DFT results

bixbyite In2O3, carbon on the indium site, C2-symmetric In site, charge +1, C relaxed off the site, like an interstitial beside a vacancy / GGA-PBEsol (remark: rough, as an atom is too loosely held to be harmonic) / on-site force constant of C (softest direction): 22.1 eV/Å² / on-site force constant of C (intermediate direction): 54.5 eV/Å² / on-site force constant of C (stiffest direction): 68.0 eV/Å²